DFT results

When orthorhombic FrCuO₂ (Cmcm, #63) is calculated with GGA-PBEsol (remark: doubtful), the mean electron mass is 1.54 electron masses.
We ran r2SCAN meta-GGA on BaSr3S4 (P4/mmm) (remark: doubtful) and found that its mean electron mass is 0.44 electron masses.
We ran LDA (VWN) on trigonal Ba₂CdO₃ (P3̄m1, #164) and found that its mean electron mass is 0.34 electron masses.
We ran r2SCAN meta-GGA on trigonal ordered Sc₀.₁₂₅In₀.₇₅Ga₀.₁₂₅N (P3m1, #156) and found that its mean electron mass is 0.09 electron masses.
We ran optB88-vdW on trigonal HfPtS₃Te (P3m1, #156) (remark: doubtful: the gap is so narrow that the bands may be inverted) and found that its mean electron mass is 0.66 electron masses.
When In2GaAl3Se3S3 (P31m) is calculated with rVV10, the mean electron mass is 0.17 electron masses.
When Cs2HgTe2 (I4/mmm) is calculated with DFT-LDA, the mean electron mass is 0.34 electron masses.
We ran GGA-PBEsol on rhombohedral Sr₃Ca₃PbS₈ (R3̄m, #166) (remark: doubtful: the gap is so narrow that the bands may be inverted) and found that its mean electron mass is 0.22 electron masses.